At the r2SCAN+rVV10 level, Cl2 Cs1 I1 [#166] shows a dn_avg/dP of 49.14 10⁻³ per GPa, a maximum stress-optic coefficient of 33.3 per TPa, a maximum acousto-optic figure of merit M2 for longitudinal waves of 71.18 10⁻¹⁵ s³/kg and a largest Brillouin scattering figure of merit n⁷p²/ρv of 925.5 10⁻⁹ m² s/kg.